DFT results

We ran transition-state theory on optB88-vdW//r2SCAN+rVV10 (no better than guessing on published processes) on the initial uptake of MoO2Cl2 after the inhibitor aniline (100 Pa; a full layer wherever it stays) on pair of bare Mo(110) and, as its reference, amorphous Ta2O5 with 4.7 OH/nm² (precursor at 10 Pa) (remark: r2SCAN+rVV10 missed its lab check on sticking probabilities; first steps on ideal surfaces, not a film's selectivity; one patch of a glass that a learned potential made; the limits are for a further step that takes 1 s or no time; the slab has a lower form; this approach missed its lab check on selectivity; uptake on Mo(110) may be too high) and found that its log10 uptake-rate ratio, Mo(110) over Ta2O5, at 250 °C (lower bound) is 3.7, its log10 uptake-rate ratio, Mo(110) over Ta2O5, at 400 °C (lower bound) is 3.0, its log10 uptake-rate ratio, Mo(110) over Ta2O5, at 550 °C (lower bound) is 2.6, its upper limit of log10(R_Mo(110)/R_Ta2O5) for uptake at 250 °C is 20.4, its upper limit of log10(R_Mo(110)/R_Ta2O5) for uptake at 400 °C is 19.0 and its upper limit of log10(R_Mo(110)/R_Ta2O5) for uptake at 550 °C is 18.1.